Computed values

* ordered Hf0.5Zr0.5O2 (Pc, No. 7), F_O–F_O pair, polar orthorhombic phase, Hf and Zr in alternate (001) planes, charge +1, spin 1/2, on the O site with 1 Hf and 2 Zr at a mean 2.11 Å and the O site with 2 Hf and 1 Zr at a mean 2.11 Å, about C1 symmetry, nucleus: F with 2 Hf at 2.14 to 2.28 Å and 1 Zr at 2.33 Å, part of the defect, 2.33 Å from the atom with the most spin: HSE06 (remark: this charge is never the stable one; in a test radical the isotropic part was over 25% off the all-electron value) ¹⁹F principal hyperfine coupling constant (smallest in magnitude) 12.0 MHz, ¹⁹F principal hyperfine coupling constant (intermediate in magnitude) 13.6 MHz, ¹⁹F hyperfine A-tensor eigenvalue with the largest absolute value 25.1 MHz, core contribution to the ¹⁹F Fermi-contact hyperfine coupling 0.16 MHz